Computed values

Calculations on Cs2PdHgBr6 in I4/mmm with r2SCAN yield an average volume per atom of 34.8 Å3/atom.
Calculations on Zn2HgTe3 in P1 (uniaxially strained by +2.4% along [001]) with PBEsol yield an elastic strain energy of 2.706 meV/atom and a uniaxial tensile stress (negative in compression) of 1.345 GPa.
Calculations on YHf4Mn5 in P4/mmm with PBEsol yield an a of 3.172 angstrom, a c-axis length of 16.00 angstrom, a calculated density of 11.11 g/cm^3 and an average distance from each atom to its closest neighbor of 2.723 angstrom.
Calculations on Sr2TaNO3 in Immm (at 6 GPa) with PBEsol yield a computed bandgap of 0.49 eV.